First-principles data

r2SCAN predicts that an O atom (bonded to 2 Ga and 1 Zn; 2.48 Å from the defect) at an O vacancy holding two H (charge 0; as two H on metals; the missing O was bonded to 2 Ga and 1 Zn; nearest metals Ga at 1.7 Å, Ga at 1.9 Å, Zn at 2.0 Å, Zn at 3.0 Å and Ga at 3.1 Å) in amorphous Ga-Zn oxide (Ga:Zn = 2:1) (remark: such values missed their lab check; a learned potential made the glass) has a ¹⁷O quadrupole coupling C_Q (eQV_zz/h) of 5.39 MHz and an electric-field-gradient (EFG) asymmetry η of 0.71.
PBEsol on r2SCAN geometries gives vacancy-assisted W migration in dinickel silicide (Ni2Si) (Pnma) (Ni sublattice, paired with V_Ni, lattice parameters b < a < c) (remark: not checked against measurements) a solute–vacancy binding enthalpy at 0 K (positive when the pair is bound) of 0.19 eV.
vdW-DF2 predicts that dimethylamine adsorbed on clean TaC(100) (non-dissociative adsorption, θ = 0.78 nm⁻²) has a shortest N_ads–Ta_surf bond distance of 2.49 Å.
LC-ωPBE-D3(BJ)/SMD//B3LYP-D4 predicts that the aqueous cleavage of the Si-O bond of SiH(GeH3)2-OH (a cluster model of SiGe) by HF with H3O⁺ (3 further explicit waters, etchant at 1 mol/L, its parts already together, associative path) (remark: this method missed its lab check; no saddle was found, so a constrained structure stands in for it) has a free energy of the second transition state (Si–O bond breaking) relative to the isolated reactants at 25 °C of 18.1 kJ/mol.
PBEsol predicts that carborundum (SiC) (P63mc) (B4 structure, fully relaxed (pure) shear in the (10-10)[-12-10] system) (remark: the same calculation in r2SCAN missed its lab check) has an ideal shear strength (ISS) taken as the first peak in true stress of 33.9 GPa.
HSE06 gives Ge on Si's site near the interface of HfO2/SiO2 on Si(001) (1.2 Å into the amorphous SiO2 from interface 2, the first interface of SiO2 with HfO2, at a site bonded to 4 O) (remark: one site in one model) a total spin magnetic moment (q = 0) of 0.00 Bohr magnetons, a Ge–O bond length, the shortest bond of the Ge atom, in charge state 0 of 1.717 Å and a Q(Ge) from IAO analysis, charge state 0 of 1.63 e.
transition-state theory with Eckart tunneling on CCSD(T)//ωB97X-D3(BJ) gives the gas-phase reaction between B(CH3)3 and OH yielding B(CH2)(CH3)2 and H2O by abstraction (remark: this method's rates of abstraction were about tenfold off measurements) a log10(k∞/cm³ molecule⁻¹ s⁻¹) at 100 °C of -13.2, a log10(k∞/cm³ molecule⁻¹ s⁻¹) at 200 °C of -13.0, a log10(k∞/cm³ molecule⁻¹ s⁻¹) at 300 °C of -12.8 and a log10(k∞/cm³ molecule⁻¹ s⁻¹) at 400 °C of -12.6.
rev-vdW-DF2 on r2SCAN+rVV10 geometries gives the reaction Ti-O + HCl → Ti-Cl + H-O of one molecule with one Ti-O bond in a-SrTiO3 (at one 1.78 Å bond picked for a low product, with the attacked Ti bonded to 4 O, and the leaving O to 1 Ti and 3 Sr at angles of 91°, 107° and 148° to the bond) (remark: the same calculation in r2SCAN+rVV10 missed its lab check on reaction energies; a learned potential made the glass; other bonds change too; the search is unsure in glasses with a metal; the molecule falls apart with no barrier; the attacked bond doesn't fully break; includes a lasting rearrangement of the glass) a reaction energy ΔE referenced to the isolated molecule and the bare glass, negative if favorable of -1.23 eV.
RPBE//r2SCAN+rVV10 gives the ligand transfer F* + SiF3Cl → Cl* + SiF4, which hands Cl to a top Ga atom (originally bonded to 3 F and 2 O) on fluorinated (010)-oriented beta-phase Ga2O3, fluorine areal density 11.6×10¹⁴ cm⁻² (1.37 nm^2 surface supercell) (remark: not checked against measurements; the ligand ends on another atom; the surface is metastable, as it has a lower form) a reaction energy from the separated reactants to the separated products of -0.68 eV.
LAK on r2SCAN geometries predicts that Se-doped GaP (F-43m, 3.9×10²⁰ cm⁻³, 1.56% of P sites substituted) (neutral dopants arranged periodically, fixed undoped r2SCAN cell, without spin-orbit interaction) (remark: not checked against measurements) has a folding-corrected band slope dE/dk at the Fermi surface relative to the undoped band's of 1, a spectral weight retained by the unfolded band at EF of 87 %, a fraction of the band's weight on selenium at the Fermi surface of 2.6 % and a fraction of the band on the replaced host atom prior to doping, at the Fermi surface of 0.6 %.
transition-state theory on RPBE//r2SCAN+rVV10 predicts that the etch step H2O2(g) → H2O (near the surface, with no covalent bond to it) + O (on the site's own Si and its neighbour H), with the surface's Si-H parted (the first reaction of H2O2 near the Si-Si back bond of (*Si)(*SiH)2SiH) on Si(110) with a single hydrogen atom chemisorbed on each first-layer silicon atom (supercell cross-section 1.25 nm²) (remark: r2SCAN+rVV10 missed its lab check on barriers; another bond may react more easily) has a base-10 logarithm of the reaction rate in s⁻¹ per unoccupied site, starting from the gaseous reactant at 1 Torr and 25 °C of -11.9, a base-10 logarithm of the reaction rate in s⁻¹ per unoccupied site, starting from the gaseous reactant at 1 Torr and 250 °C of -5.5 and a base-10 logarithm of the reaction rate in s⁻¹ per unoccupied site, starting from the gaseous reactant at 1 Torr and 600 °C of -1.8.
r2SCAN predicts that an O atom (bonded to 1 In, 1 Ga and 2 Zn at 1.85 to 2.41 Å) in amorphous InGaZnO_x (In/Ga/Zn molar ratio 1/4/1) (pristine, quenched model 4) (remark: such values missed their lab check; a learned potential made the glass) has a ¹⁷O quadrupole coupling C_Q (eQV_zz/h) of 3.41 MHz and an electric-field-gradient (EFG) asymmetry η of 0.71.
ωB97M-V/SMD//B3LYP-D4 predicts that the acid attack by aqueous H3O⁺ on PH(O)(OCH2CH3)-OCH2CH3 that hydrolyzes its P-O bond (explicit solvation by 3 further H2O, 1 mol dm⁻³ etchant, by an associative mechanism) (remark: this method missed its lab check; probably too high, as the hydronium must stay beside the bond) has a relative Gibbs free energy of TS1 (P-O bond forming and 2 H transfers, 25 °C, separated reactants set to zero) of 116.1 kJ/mol and a free energy of the product complex with respect to the isolated reactants at 25 °C of 23.2 kJ/mol.
RPBE on r2SCAN geometries predicts that Ta migration by the vacancy mechanism in RhSi (Pnma) (on Rh's site, paired with a vacancy of Rh, axes b < a < c) (remark: not checked against measurements; an upper bound; activation energies built on it missed their lab check) has an activation energy for migration in the [010] direction of 2.59 eV, an upper bound on the migration barrier within the (001) plane of 2.76 eV, an upper-bound activation energy for migration in three dimensions of 3.04 eV and a highest transition-state energy among the impurity hops, referenced to the ground-state impurity–vacancy complex of 1.95 eV.
r2SCAN predicts that a Ga atom (bonded to 4 O; 3.72 Å from the defect) at interstitial H (charge -1; as a hydroxyl; nearest metals Ga at 2.4 Å, In at 2.5 Å, In at 2.6 Å, Ga at 2.9 Å and In at 3.1 Å) in amorphous InGaZnO_x (In/Ga/Zn molar ratio 3/1/1) (remark: not checked against measurements; a learned potential made the glass; it may ionize in a larger cell; metals trap two of the electrons, and in HSE06 such forms are almost never as stable as charge +1; includes a lasting rearrangement of the glass; without the cell's charged background, about 0.2 eV higher per unit of positive charge; with the core hole its sign may differ) has a Ga 1s binding energy shift without final-state effects, relative to the Ga average in the defect-free film of -0.04 eV and a defect-induced initial-state shift in the Ga 1s binding energy of the same atom of -0.10 eV.
G0W0@ωB97X-D3(BJ)//ωB97X-D3(BJ) predicts that gaseous InMe3(SMe2) (name: (dimethyl sulfide)trimethylindium) (remark: not checked against measurements) has an ionisation energy of occupied level 2, counted from the highest, degenerate levels grouped of 9.6 eV, an ionisation energy of occupied level 3, counted from the highest, degenerate levels grouped of 11.8 eV, an ionisation energy of occupied level 4, counted from the highest, degenerate levels grouped of 13.1 eV, an ionisation energy of occupied level 5, counted from the highest, degenerate levels grouped of 13.6 eV, an ionisation energy of occupied level 6, counted from the highest, degenerate levels grouped of 15.1 eV and an ionisation energy of occupied level 7, counted from the highest, degenerate levels grouped of 15.4 eV.
DD-PBE0 on HSE06 geometries predicts that a defect pair of the vacancy and a Sn substitutional (VC–SnC) in diamond (carbon) (charge 0, spin 1, about D3d symmetry, nucleus: Sn with 6 C at 2.09 Å, part of the defect, 2.09 Å from the atom with the most spin) (remark: the isotropic part lacks core polarization) has an a_iso(¹¹⁹Sn) of 950 MHz and an anisotropic ¹¹⁹Sn hyperfine coupling constant b (A∥ = a + 2b) of -16.0 MHz.
RPBE//rev-vdW-DF2 gives breakdown of SiBrCH3 already adsorbed on tungsten (110) into CH3* and SiBr* (remark: not checked against measurements) an energy of reaction with all species adsorbed separately of -3.39 eV.
r2SCAN with HSE06 band edges gives a Li-on-Y substitution (LiY) in YAG (yttrium aluminium garnet) (Ia-3d) (remark: a further charge may be stable) a most positive stable charge of 0.00 e and a minimum stable charge q_min of -2 e.
r2SCAN+rVV10 predicts that a gain peak (mostly the O-H stretch of hydrogen-bonded OH bonded to Si; the 3rd highest in wavenumber of 3 such) in the infrared difference spectrum (after less before, reacting groups only, field normal to the surface, 20 cm-1 line width) of the step O-H* + Si(nPr)(OMe)3 → O-Si(OMe)3* + C3H8 on α-cristobalite SiO2(101) with 4.9 single silanols per nm² (1.6 nm² cell) (remark: not checked against measurements; the product may have lower forms) has an IR intensity gain per cell, expressed as a single line of equal peak height of 260 km/mol.
r2SCAN gives vacancy-assisted Re migration in titanium trialuminide (TiAl3) (I4/mmm) (initial configuration Re on Al site plus V(Al), ground-state pair has Re shifted to the Ti site) (remark: not checked against measurements; activation energies built on it missed their lab check) a migration energy in the (001) plane of 1.79 eV, an upper-bound activation energy for migration in three dimensions of 2.29 eV and a highest transition-state energy among the impurity hops, referenced to the ground-state impurity–vacancy complex of 1.79 eV.
PBEsol on HSE06 geometries gives an Ir-on-Zn substitution (IrZn) in wurtzite zinc monoxide (charge +1, spin 1, about Cs symmetry, nucleus: Ir with 5 O at 2.01 to 2.14 Å, part of the defect and with the most spin) (remark: transition-metal guests' couplings missed their lab check; much of the isotropic part may be the PAW potential's error; the PAW potential made test molecules' isotropic parts too large; the orbital term is left out, and may be large; the isotropic part lacks core polarization) a ¹⁹³Ir isotropic hyperfine coupling constant A_iso of -1.84 MHz.
rev-vdW-DF2 gives the reaction Hf(N(CH3)2)(NH2)(Cp)* → Hf(N(CH3)2)(Cp)* + NH2* on Hf/N-terminated HfN(100) (remark: this method puts whole depositions too far uphill) an energy of reaction with all species adsorbed separately of 0.52 eV.
RPBE on r2SCAN geometries predicts that Zn on B's site in HfB2 (P6/mmm) (rich limits set by the pure elements or spontaneous vacancies, ignoring other compounds) (remark: not checked against measurements; may not be converged with the cell's size) has a defect formation energy of dissolved Zn, Hf-rich chemical potentials, bulk Zn reference of 1.70 eV and a defect formation energy of dissolved Zn, B-rich chemical potentials, bulk Zn reference of 3.17 eV.
r2SCAN predicts that the H interstitial (H_i) in Ta5N6 (P63/mcm) (ground-state configuration, H in 1-fold N coordination, matrix N forced out of lattice positions, gaseous H2 as hydrogen reservoir) (remark: not checked against measurements; the real crystal is probably full of vacancies, unlike this ideal one) has an E_sol (no ZPE) of 0.61 eV and a ZPE-corrected solution energy of 0.81 eV.
RPBE//rev-vdW-DF2 predicts that the reaction NiCp(NO)* → Ni(NO)* + (Cp)* on Si-terminated NiSi2(111) precovered with 7.8 H per nm² (cell cross-section 1.15 nm^2) (remark: the layer rearranges into a higher form than its reference, and a lower one may exist; the path may rise further; only an estimate, as no saddle converged; the reactant is unbound in this method, so this means little) has an ETS − EIS, with the adsorbed reactant as initial state of 1.43 eV.
LC-ωPBE-D3(BJ)/SMD//B3LYP-D4 predicts that the scission of the germanium–oxygen bond in Ge(OH)3-OSiH3 (a molecular model for the oxide of SiGe) by HF in water (explicit solvation by 6 further H2O, 1 mol dm⁻³ etchant, by an associative mechanism) (remark: this method missed its lab check; the change with temperature is unreliable) has a lg(k/s⁻¹) per bond from Eyring theory at 80 °C and c(etchant) = 1 mol/L of 4.9.
r2SCAN+rVV10 gives a lone F atom on a substrate-free monolayer of hexagonal BN with one vacant N site (where it lands from above, the relaxed defect's two sides differing and one being called the upper) a frozen-sheet ν̃_harm of the highest guest mode of 706 1/cm, a harmonic frequency of the adsorbate's 2nd highest mode (frozen substrate) of 277 1/cm and a harmonic frequency of the adsorbate's 3rd highest mode (substrate held fixed) of 192 1/cm.
r2SCAN ΔSCF on r2SCAN+rVV10 geometries predicts that an N atom (in C8H20N2Si; bonded to H, C and Si, and to Ru of the surface) of reacted SiH2(NHtBu)2 (split into C8H20N2Si (on O and Ru) and 2 × H (on Ru)) on Ru(0001) with a quarter monolayer of atomic oxygen adsorbed at hcp hollows in a (2×2) arrangement (adsorbed at an areal density of 0.57/nm²) (remark: its lab check passed, but had no case like this; other products may be lower) has a N 1s core-level binding energy relative to EF (calibrated against one experimental peak) of 398.28 eV.
r2SCAN predicts that a Ga atom (bonded to 4 O; 2.34 Å from the defect) at interstitial H (charge -1; as H on metal; nearest metals In at 1.8 Å, Zn at 1.9 Å, Ga at 2.3 Å, In at 2.6 Å and In at 3.5 Å) in amorphous InGaZnO_x (In/Ga/Zn molar ratio 2/3/1) (remark: not checked against measurements; a learned potential made the glass; usually not the lowest form at this charge; includes a lasting rearrangement of the glass; without the cell's charged background, about 0.2 eV higher per unit of positive charge; with the core hole its sign may differ) has a Ga 1s binding energy shift without final-state effects, relative to the Ga average in the defect-free film of -0.13 eV and a defect-induced initial-state shift in the Ga 1s binding energy of the same atom of -0.37 eV.
rev-vdW-DF2 gives Al(C2H5)3 on Al/Ni-terminated NiAl(110) + 1.2 iPr-amd/nm² precoverage (1.64 nm² cell, iPr-amd: N,N'-diisopropylacetamidinate) (remark: this method missed its lab check on clean surfaces; the layer rearranges into a higher form than its reference, and a lower one may exist; the clean surface's cell may differ in width) a change in adsorption energy relative to the clean surface (positive = weaker binding) of 0.49 eV.
PBEsol ΔSCF on r2SCAN+rVV10 geometries gives a C atom (bonded to H, O and 2 C) of intact adsorbed iPrOH on bare Pt(111) (coverage 0.94 per nm²) (remark: not checked against measurements) a core-level C 1s binding-energy shift (relative to C bonded to H, O and 2 C in gaseous iPrOH, after adding the adsorbate-free surface's work function) of -0.80 eV.